DFT results

compound  space group  method  mass density [g/cm3]  E_hull (compound itself excluded from the hull) [meV/atom]  cohesive energy [eV atom⁻¹]
MnC2N2  P42nm, tetragonal  r2SCAN  1.58  370  5.49